Computed values

Crystal	Symmetry	System	Theory	Cubic force at classical thermal amplitudes (% of harmonic)	Four-phonon percentage of the total scattering rate of heat-carrying phonons	Tunnelling contribution as a percentage of thermal conductivity
ordered Sc2Te2.5Se0.5	C2/m	at 600 K	r2SCAN+rVV10	29	13	12
Ca3RuO6	P21/c	at 600 K	DFT-r2SCAN	24	20	41
CsGa3(SeO3)2F6	P63mc	at 600 K	DFT-r2SCAN	22	22	33
CuNi2(PO4)2	P21/c	at 300 K	r2SCAN+U	13	5	3
cubic Sc2O3	Ia-3	at 300 K	DFT-r2SCAN	13	2	8
Na2Zn2O3	P43212	at 300 K	DFT-r2SCAN	24	10	17
NaPdPS4	I4/mcm	at 300 K	DFT-r2SCAN	17	24	12
Lu2Si2O7	P21/c	at 600 K	DFT-r2SCAN	19	15	14